[DFT (PBEsol)] Ag3CuAl3 (space group #107): mean density of states in a window of roughly ±0.4 eV centred on EF = 0.280 states/eV per atom
[OFR2] MgAg3Ga3 (space group #148): mean density of states in a window of roughly ±0.4 eV centred on EF = 0.244 states/eV per atom
[hybrid DFT (HSE06)] Bi2Te3-type indium(III) telluride (space group #166): mean density of states in a window of roughly ±0.4 eV centred on EF = 0.221 states/eV per atom
[DFT (r2SCAN)] CaCu4In8 (space group #12), neutral antisite Ca on the In sublattice (10-fold site), supercell of 26 atoms: mean density of states in a window of roughly ±0.4 eV centred on EF = 0.307 states/eV per atom
[DFT (r2SCAN)] B2 RhAl (space group Pm-3m), Sb substituting for Al, 1 in 16: mean density of states in a window of roughly ±0.4 eV centred on EF = 0.454 states/eV per atom
[v2-sregTM] fluorite uranium dioxide (remark: doubtful): mean density of states in a window of roughly ±0.4 eV centred on EF = 1.472 states/eV per atom, spin polarization P close to the Fermi level = 92.50 %
[DFT (PBEsol)] Hf2Zr2Co2In5 (space group P2/m), neutral Zr-on-Co antisite, 33-atom cell: mean density of states in a window of roughly ±0.4 eV centred on EF = 0.621 states/eV per atom
[OFR2] PtNiAl2 (space group #119), neutral antisite Al on the Pt sublattice, supercell of 36 atoms: mean density of states in a window of roughly ±0.4 eV centred on EF = 0.230 states/eV per atom
[DFT (PBEsol)] Mg3ZnIn (space group #12), neutral Mg vacancy defect (next to 3 In, 7 Mg and 3 Zn), supercell of 30 atoms: mean density of states in a window of roughly ±0.4 eV centred on EF = 0.383 states/eV per atom
[DFT-LDA] IrAgCu6 (space group #123), Cd-on-Ag substitution, site fraction 1/4: mean density of states in a window of roughly ±0.4 eV centred on EF = 0.554 states/eV per atom
[optB88-vdW] Ta6Mo2W3Co (space group Immm): mean density of states in a window of roughly ±0.4 eV centred on EF = 0.668 states/eV per atom
[DFT (PBEsol)] LaZnIn (space group #186), Ge-on-In substitution, site fraction 1/8: mean density of states in a window of roughly ±0.4 eV centred on EF = 0.443 states/eV per atom
[DFT-LDA] Fe5Si3 (space group P63/mcm), Pd substituting for Fe (15-fold site), 1 in 20: mean density of states in a window of roughly ±0.4 eV centred on EF = 0.903 states/eV per atom, spin polarization P close to the Fermi level = -44.21 %, total spin magnetic moment of the cell = 29.04 Bohr magnetons, maximum spin magnetic moment on a single atom = 1.866 Bohr magnetons
[hybrid DFT (HSE06)] SnGeTe2 (space group Cmcm): mean density of states in a window of roughly ±0.4 eV centred on EF = 0.171 states/eV per atom
[DFT (r2SCAN)] CrIr2 (space group #189), neutral Ir vacancy defect (12-fold site), supercell of 27 atoms: mean density of states in a window of roughly ±0.4 eV centred on EF = 0.944 states/eV per atom
[DFT (PBEsol)] B11 TiAu, As-on-Ti substitution, site fraction 1/16: mean density of states in a window of roughly ±0.4 eV centred on EF = 0.585 states/eV per atom